compound; symmetry; method; result
Ti₅Mn₄Cu; #123; r²SCAN; "nearest neighbours (Ti–Mn) 2.53 Å; nearest neighbours (Ti–Cu) 2.67 Å"
Y₂Zn₅In; #63; r²SCAN; "colour CIELAB (L*) 77; colour CIELAB (a*) 1; colour CIELAB (b*) 4; colour CIELAB (C*) 4"
V₅Mo₄; #139; r²SCAN; resistivity times mean free path along worst axis 7.10 ×10⁻¹⁶ Ω m²
La₃SiSb; #65; r2SCAN+rVV10; "field gradient Vzz (Si) -1.38 ×10²¹ V/m²; field gradient's asymmetry (Si) 0.16; field gradient Vzz (Sb) -7.70 ×10²¹ V/m²; field gradient's asymmetry (Sb) 0.11; quadrupole coupling size (Sb) 101 MHz; highest NQR line (Sb) 30.3 MHz"